Simulation summary

Mg5ZnO6 (space group P-4m2) / HSEsol / calculated band gap 3.9 eV
Cs5AgBr4 (space group I4/mmm), (110) surface, film thickness 3.6 Å / DFT-HSE06 / calculated band gap 2.5 eV